DFT results

formula & symmetry & method & result \\
\hline
MgInAl10 & C2/m & PBE & mean distance from In to its 12 nearest neighbours 2.970 Å; mean distance from Mg to its 12 nearest neighbours 2.915 Å \\
orthorhombic TiIn & Imma & PBEsol & mean distance from In to its 12 nearest neighbours 3.054 Å \\